Al3Rh2Hf3 (space group P-62m, no. 189) by r2SCAN => reflectance (450 nm) 55 %, reflectance (550 nm) 59 %, reflectance (633 nm) 59 %, reflectance (650 nm) 59 %
InAg2Sc3 (space group P4/mmm, no. 123) by r2SCAN => permittivity at 633 nm (ε1) -1.6, permittivity at 633 nm (ε2) 13
AgK3S2 (space group R-3c, no. 167) by r2SCAN+rVV10 => electrons per atom (filled shells, K 3p) 6.0, band centre from the valence band top (filled shells, K 3p) -13.09 eV, electrons per atom (filled shells, Ag 4d) 9.8, band centre from the valence band top (filled shells, Ag 4d) -3.34 eV, electrons per atom (filled shells, S 3p) 5.3, band centre from the valence band top (filled shells, S 3p) -0.80 eV
Y2Ni4Ge3Si (space group P-4m2) by r2SCAN => width of hyperbolic range 0.00 eV, mean interband ε2 from 800 to 2500 nm 28